Within r2SCAN+D3(BJ), HfSnPtSe6 (space group Cm) is found to have an electron effective mass of 0.79 mₑ.

Within SCAN, LiCd2GaS4 (space group I-42m) is found to have an electron effective mass of 0.23 mₑ.